* polar orthorhombic (Pca21) HfO2 with Zr on 50% of the cation sites, stress-free, one quasi-random Hf16Zr16O64 cell, uniform polarization reversal with the polar and spacer layers swapping roles: r2SCAN+rVV10 (remark: another path to the same state is lower) transition-state cell volume normalised by the number of cation sites 35.77 Å³, calculated band gap E$_g$ (at the transition state) 5.2 eV
* Sc-doped layered hexagonal GaN (33.3% of cation sites, layers held flat), Ga$_{32}$Sc$_{16}$N$_{48}$ SQS supercell, one configuration, coherent with wurtzite (0001) at +3% biaxial strain: HSE06 on r2SCAN+rVV10 geometries (remark: this method missed its lab check) calculated band gap E$_g$ (counting any defect levels) 3.0 eV
* otherwise H-passivated Si(001)-(2×1) surface with the first atom dimerized with a single C atom, reaction Cl* + H* → HCl(g) (recombinative desorption) at neighbouring atoms of two dimers in one row (Si-Cl and Si-H), cell cross-section 2.36 nm² parallel to the surface: HSE06-D3(BJ)//r2SCAN+rVV10 with a CCSD(T) cluster correction (remark: not checked against measurements; a state with two lone dangling bonds may have a lower, spin-polarized form) reaction energy to the adsorbed products, before desorption 3.23 eV
* gas-phase dissociative ionization e⁻ + tBuBr → CH3CBr(CH2)CH3⁺ (rearranged) + H + 2 e⁻, parent molecule: tert-butyl bromide: B2GP-PLYP-D3(BJ)//ωB97X-D3(BJ) (remark: this method's mean absolute error is over its lab check's limit) 0 K thermochemical threshold energy 11.02 eV
* TiO$_2$:Y,F (rutile, 1 Y_Ti + 1 F_O in 16 f.u.), lowest-energy arrangement identified, zero stress, space group Cm (No. 8), axes of the ideal rutile cell with a ≤ b: DFT-LDA (remark: the same calculation in r2SCAN+rVV10 missed its lab check; the rutile cell can't hold a distortion that may lower it; functionals disagree on how polar it is; the cell is polar, so this may be a frozen ferroelectric's response; undoped rutile TiO2 comes out much too soft) soft-mode frequency along the a axis 49 cm⁻¹, frequency of the b-polarised soft phonon 49 cm⁻¹, soft TO mode frequency for E ∥ c 51 cm⁻¹, soft-mode share of the a-axis lattice permittivity 0.18, fraction of the b-axis ionic permittivity due to the soft mode 0.18, Δε$_{soft}$/ε$_{ion}$ along c 0.59
* the reaction NiCp(NO)* + H* → Ni(NO)* + CpH* on Ni-terminated δ-Ni2Si(100) (axes b < a < c): rev-vdW-DF2 (remark: this method missed its lab check; the saddle is only one stage's, and another may be higher; DFT didn't follow the whole path) activation energy relative to the separately adsorbed reactants 0.57 eV
* CaPt$_2$ [P6$_3$/mmc], structure optimized with r2SCAN: PBEsol + Boltzmann transport with a constant mean free path (remark: the same calculation in r2SCAN missed its lab check) effective carrier density derived from the magnitude of the averaged Hall coefficient at 295 K 1.42 ×10²² cm⁻³, Hall mobility per nanometre of carrier mean free path (T = 295 K) 2.20 cm²/Vs
* TaP [I41md], free-standing 2.28 nm thick (001) film, 16 atomic layers, unlike faces with the top one Ta-terminated: PBEsol on rescaled r2SCAN geometries (remark: functionals differ widely on its moments) N(E$_F$) 0.339 states/(eV atom)
* CHC(O)CHO* + O* → CHC(O)CO* + OH* on Cu(111): RPBE//rev-vdW-DF2 activation energy relative to the separately adsorbed reactants 1.00 eV
* gaseous CrO2(OH), name: hydroxodioxochromium: ωB97M-V without VV10//ωB97X-D3(BJ) (remark: not checked against measurements) mean static electronic polarisability 6.22 Å³
* hexagonal La$_2$O$_3$ [P$\bar{3}$m1], Mg$_{La}$-V$_{La}$ complex, most stable configuration on the diffusion path: HSE06 hybrid DFT (remark: the pair may not be bound; a rival form or path lies close; not checked against measurements) relaxation volume of the defect with charge -4, electron chemical potential at the VBM 6.1 Å³, relaxation volume for q = -4, E$_F$ at the CBM 2.7 Å³
* gaseous CpH, name: cyclopentadiene: r2SCAN-D4//ωB97X-D3(BJ) (remark: this method's mean absolute error is over its lab check's limit) vertical ionization potential 8.38 eV
* pristine Ru(0001), Br atom (bonded to 3 Ru of the surface) of adsorbed atomic Br, adsorbed at a surface density of 0.99 × 10¹⁴ per cm²: r2SCAN ΔSCF on r2SCAN+rVV10 geometries Br 3d5/2 binding energy (referenced to the Fermi level, calibrated to one measured line) 69.30 eV
* RhAl [Pm$\bar{3}$m], carbon trapped by the aluminum vacancy: RPBE on rescaled r2SCAN geometries (remark: not checked against measurements) log10 of the vacancy concentration per host atom required to trap 50% of the C at 100 °C -6.2, log10 of the vacancy concentration per host atom required to trap 50% of the C at 400 °C -3.8, log10 of the vacancy concentration per host atom required to trap 50% of the C at 800 °C -2.7
* Mo [Im$\bar{3}$m], exchange of a solute Sn atom with a neighboring Mo vacancy, jump distance 2.73 Å, fractional displacement (0.5, 0.5, 0.5): LAK + a wind-force scattering model (remark: the same calculation in r2SCAN missed its lab check; its sign is often wrong in transition metals) electron-wind parameter K = ρZ_wind for I ∥ jump vector, counted negative when the wind drives the atom along the electron flow 59 micro-ohm cm
* Al2O3 [R-3c], cleavage through a sheet of interstitial H in the (01-12) plane, corundum-type structure, 8.2 H per nm² or 2 per primitive cell of the plane, neutral cell, cut between atomic planes 1.35 Å apart, with O outermost on both sides, with H on the relaxed surface after cleaving: r2SCAN meta-GGA (remark: may depend on the slab's thickness; on a k-mesh that may miss the band edges) calculated band gap E$_g$ of the slab (surface states included) 4.90 eV